Simulation summary

crystal, case, theory, remark, adsorption energy E_ads (negative = bound) [eV], "E_ads − E_ads(clean surface), positive if weaker [eV]"
H2 adsorbed on Al-terminated Al3Ta(110) precovered with 8.6 Cl per nm², 1.4 nm² cell, RPBE//rev-vdW-DF2, the same calculation in rev-vdW-DF2 missed its lab check on clean surfaces; the surface itself rearranges; the layer has a lower arrangement that the search missed; may include a further rebuilding of the surface, 0.01, 0.00